First-principles data

Calculations on Pd₄Ag₃ in I4/mmm with HISS yield a computed band gap of 0.00 eV.
With r²SCAN+D3(BJ), we obtain for V₂S₅ in P2₁/m (-0.5% equibiaxial strain in (001)) a lattice parameter a of 7.480 Å, a unit-cell edge length b of 4.441 Å, a c of 8.437 Å, a calculated density of 3.108 g/cm3, an average nearest-neighbor distance of 2.147 Å and a minimum first-shell coordination distance d_min of V of 2.024 Å. In experiments on unstrained V2S5 (phase not stated), the density is 3 g/cm³ (specific gravity).
Calculations on Co2NiGe2 in R3m (+1.6% uniaxial strain along [11-20]) with r2SCAN meta-GGA (remark: without LO-TO splitting) yield a highest optical phonon frequency at Γ of 279 cm-1.
With DFT-LDA, we obtain for TiNbSnC in P-6m2 a ΔE_f of -0.67 eV per atom.
Calculations on Hf8TeSeS2 in Imm2 with r2SCAN meta-GGA yield a ΔE_f of -0.92 eV per atom.
With DFT (PBEsol), we obtain for MgZn in Cmmm a D(E) averaged from about 0.4 eV below to about 0.4 eV above E_F of 0.312 states/eV per atom, a Drude ħω_p (rms average over x, y and z) of 7.991 eV and a ρ_0λ averaged over transport directions of 8.973 10⁻¹⁶ Ω m².
Calculations on Pt4ZnGa3Ge4 in P-43m with MACE-MPA-0 (machine-learned potential) yield a polycrystalline longitudinal sound velocity of 3.439 km/s, a polycrystalline transverse sound velocity of 1.315 km/s and an elastic-constant Debye temperature T_D of 169.3 K.
With PET-OMat-S (machine-learned potential), we obtain for Ac₂SeSBr₂ in P-4m2 (+1% equibiaxial strain in (001)) a strain energy of 1.976 meV atom⁻¹ and an average in-plane stress (σ_xx + σ_yy)/2 (tensile > 0) of 0.939 GPa.
With r²SCAN+D3(BJ)-ATM, we obtain for Mg₂SO in Cmmm (strained +1.8% in shear between [010] and [100]) a lowest Γ-point phonon frequency excluding acoustic modes (imaginary reported as negative) of 59.28 cm-1, a mean electronic dielectric constant ε_∞ of 3.424 and a zero-frequency electronic refractive index (directional average) of 1.850.
With r2SCAN meta-GGA, we obtain for Ru₂GaAl in P4/mmm a calculated density of 9.282 g/cm3, an average nearest-neighbor distance of 2.589 Å, a lattice parameter a of 2.991 Å, a c of 5.975 Å and an average Ru-site bond length (8 nearest neighbors) of 2.589 Å.
Calculations on La₂YScO₈ in Cm with MACE-MPA-0+D3(BJ) (machine-learned potential) yield a Voigt–Reuss–Hill shear modulus of 42.23 GPa, a Hill-averaged Young's modulus of 115.2 GPa, a frequency of the highest optical mode at Γ in the computed cell of 859.4 cm-1, an enthalpy of mixing ΔH_mix from the Cm end members LaYO₄ and LaScO₄ of 2.526 meV atom⁻¹, a Poisson's ratio from the Hill-averaged bulk and shear moduli of 0.364 and a polycrystalline longitudinal sound velocity of 6.006 km/s.
Calculations on Zr₂PdSb₃ in P-4m2 with r²SCAN+SOC yield a volume of 22.5 A^3/atom.
Calculations on CaLaPb₆ in Fm-3m with PET-OMAD-S (machine-learned potential) yield a Voigt–Reuss–Hill shear modulus of 13.28 GPa, a Hill-averaged Young's modulus of 35.96 GPa, a frequency of the highest optical mode at Γ in the computed cell of 135.2 cm-1, an enthalpy of mixing ΔH_mix from the Pm-3m end members LaPb₃ and CaPb₃ of -2.897 meV atom⁻¹, a Poisson's ratio from the Hill-averaged bulk and shear moduli of 0.353 and a polycrystalline longitudinal sound velocity of 2.411 km/s.
With RPA@r²SCAN, we obtain for AgCaCoH₆ in F-43m a ΔE_f of -0.19 eV per atom.
Calculations on BeZnSe₂ in Pmc2₁ with r²SCAN+SOC yield a ΔE_f of -0.87 eV per atom.
With r2SCAN meta-GGA, we obtain for BeZn4SeTe4 in Imm2 (-1.5% biaxial strain in the (001) plane) a lattice parameter a of 4.128 Å, a unit-cell edge length b of 20.77 Å, a c of 5.997 Å, a calculated density of 5.552 g/cm3, an average nearest-neighbor distance of 2.501 Å and a minimum first-shell coordination distance d_min of Te of 2.448 Å.